Computed values

wurtzite gallium nitride, In–Zn complex (In_{Ga}–Zn_{Ga}), charge 0, spin 1/2, about Cs symmetry, nucleus: Ga with 4 N at 1.94 to 1.96 Å, 1.94 Å from the atom with the most spin; HSE; ⁶⁹Ga quadrupolar coupling constant CQ: 9.39 MHz; quadrupole asymmetry parameter: 0.30; spin density integrated over the atom's Voronoi cell: -0.007 electrons; atomic s spin population ρs (PAW sphere): -0.004 electrons; Np↑ − Np↓ in the atom's PAW sphere: -0.008 electrons; d-projected spin magnetization within the atom's PAW sphere: 0.005 electrons
beta-gallium(III) oxide, Sn–vacancy complex (Sn_{Ga}–V_{Ga}), charge -1, spin 1/2, on the Ga site with 4 O at a mean 1.84 Å and the Ga site with 4 O at a mean 1.84 Å, about Cs symmetry, nucleus: Ga with 4 O at 1.83 to 1.86 Å, 4.28 Å from the atom with the most spin; DD-PBE0 on HSE06 geometries (remark: this charge is never the stable one); ⁶⁹Ga quadrupolar coupling constant CQ: 15.5 MHz; spin density integrated over the atom's Voronoi cell: 0.000 electrons